Computed values

Crystal, Theory, Remark, Result
R-3m BaTiF6(11-20) covered by C2/m TaAs2(20-1), r2SCAN+rVV10 with HSE06 band edges, this method failed a lab check: a barrier's change between two metals on one substrate, Schottky barrier Φ_n 0.618 eV; Schottky barrier Φ_p 6.02 eV
amorphous Al0.7Pr0.3O1.5 on GaN, r2SCAN with hybrid band edges, a learned potential made the glass; this method failed a lab check: barrier for electrons; 4f levels left out, electron barrier height 2.21 eV
I-42d AgInTe2(110) covered by P42/mnm TaO2(101), r2SCAN+rVV10 with HSE06 band edges, this method failed a lab check: a barrier's change between two metals on one substrate, Schottky barrier Φ_n 0.127 eV; Schottky barrier Φ_p 0.670 eV
Fm-3m CdO(100) covered by Fm-3m VN(100), r2SCAN+rVV10 with HSE06 band edges, this method failed a lab check: a barrier's change between two metals on one substrate, Schottky barrier Φ_n -1.17 eV; Schottky barrier Φ_p 2.04 eV
Ia-3 In2O3(110) covered by Fm-3m Cu(110), r2SCAN+rVV10 with HSE06 band edges, this method failed a lab check: a barrier's change between two metals on one substrate, Schottky barrier Φ_n -0.185 eV; Schottky barrier Φ_p 2.79 eV
P-3m1 CaZn2P2(0001) covered by P63/mmc Ti2AlC(0001), r2SCAN+rVV10 with HSE06 band edges, this method failed a lab check: a barrier's change between two metals on one substrate, Schottky barrier Φ_n 0.559 eV; Schottky barrier Φ_p 0.937 eV
P-62m SrP(10-10) covered by P4/mmm TiAl(110), r2SCAN+rVV10 with HSE06 band edges, this method failed a lab check: a barrier's change between two metals on one substrate, Schottky barrier Φ_n 0.139 eV; Schottky barrier Φ_p 0.996 eV
F-43m BP(110) covered by Pnma PtSi(101), r2SCAN+rVV10 with HSE06 band edges, this method failed a lab check: a barrier's change between two metals on one substrate, Schottky barrier Φ_n 1.13 eV; Schottky barrier Φ_p 0.821 eV